compound & system & method & remark & base-10 logarithm of the desorption rate constant in s⁻¹ at 200 °C & base-10 logarithm of the desorption rate constant in s⁻¹ at 300 °C & base-10 logarithm of the desorption rate constant in s⁻¹ at 400 °C \\
\hline
surface-bound AlI on aluminum-terminated Ni2Al3(10-11) & - & detailed balance with unit sticking on RPBE//rev-vdW-DF2 & the same calculation in rev-vdW-DF2 missed its lab check on binding energies & -6.2 & -2.3 & 0.4 \\
Al(C2H5)Cl2 on the Al/Cu-terminated η2-CuAl(001) surface, with a the longest and b the shortest cell axis & - & detailed balance with unit sticking on optB88-vdW//rev-vdW-DF2 & the same calculation in rev-vdW-DF2 missed its lab check on binding energies & -5.2 & -1.2 & 1.5 \\
HfI3 adsorbed on the Hf/N termination of HfN(100) & - & detailed balance with unit sticking on RPBE//rev-vdW-DF2 & the same calculation in rev-vdW-DF2 missed its lab check on binding energies & -11.5 & -6.4 & -2.8 \\
CO2 adsorbed on the Al/Ru termination of RuAl(110) & - & detailed balance with unit sticking on r2SCAN+rVV10//rev-vdW-DF2 & the same calculation in rev-vdW-DF2 missed its lab check on binding energies; the slab's lower magnetic state isn't used & 7.4 & 8.9 & 9.8 \\
adsorbed SiBr3Cl on Sc–Si-terminated ScSi(010) (lattice constants ordered c < a < b) & - & detailed balance with unit sticking on rev-vdW-DF2 & this method missed its lab check on binding energies & -17.7 & -11.8 & -7.8 \\
Al(CH3CH(CH2)CH3)2(iPr-amd) adsorbed on Al/Cu-terminated θ-CuAl2(101) & iPr-amd: N,N'-diisopropylacetamidinate & detailed balance with unit sticking on r2SCAN+rVV10//rev-vdW-DF2 & the same calculation in rev-vdW-DF2 missed its lab check on binding energies & 7.7 & 10.0 & 11.5 \\
SiI3N(C(CH3)(NCH3))(CH3) adsorbate on the Ni/Si-terminated NiSi (010) facet (Miller indices for b < a < c) & - & detailed balance with unit sticking on optB88-vdW//rev-vdW-DF2 & the same calculation in rev-vdW-DF2 missed its lab check on binding energies; a lower, chelated state may have been missed & 0.0 & 3.7 & 6.2 \\
surface-bound CH3C(CH2)OH on aluminum-terminated NiAl(100) & - & detailed balance with unit sticking on rev-vdW-DF2 & this method missed its lab check on binding energies & -6.0 & -1.8 & 1.1 \\
NHNH on the (100) surface of rhodium & - & detailed balance with unit sticking on rev-vdW-DF2 & this method missed its lab check on binding energies & -14.6 & -9.0 & -5.1 \\
Al(MeCp) adsorbed on Al-terminated D023-ZrAl3(110) & - & detailed balance with unit sticking on rev-vdW-DF2 & this method missed its lab check on binding energies & -2.3 & 1.0 & 3.4 \\
Ru(C2H5)Cp(CO)2 adsorbed on Ru(10-11) & - & detailed balance with unit sticking on rev-vdW-DF2 & this method missed its lab check on binding energies; some starts fell apart, so it may be short-lived & -18.7 & -11.9 & -7.2 \\